DFT results

Compound, Case, Method, Remark, Result
MoSe2 bilayer in the fully eclipsed AA configuration (AbA AbA), "under a normal load of 2 GPa, stacking sequence read from the bottom, uppercase = anion", optB86b-vdW, not checked against measurements; sensitive to the choice of valence shells, stacking energy (enthalpy) relative to AbA BcB 145.36 meV per unit cell; vertical distance between the nearest atomic planes of adjacent layers 3.552 angstrom
parallel bilayer of WS2 with its upper layer shifted 5/12 of the cell's long diagonal from AbA AbA stacking, "under a vertical pressure of 0.5 GPa, sites lettered from the bottom, anions in capitals, AbA BcB is at 1/3", r2SCAN+rVV10, not checked against measurements, stacking energy (enthalpy) relative to AbA BcB 9.42 meV per unit cell; vertical distance between the nearest atomic planes of adjacent layers 3.130 angstrom; potential step (top vacuum minus bottom vacuum) -39.3 mV